First-principles data

Cu27Se16 (Pmm2) by r²SCAN -> E_form -0.15 eV/atom
SnV2Br6 (P-31c) by r2SCAN+rVV10 -> E_form -1.07 eV/atom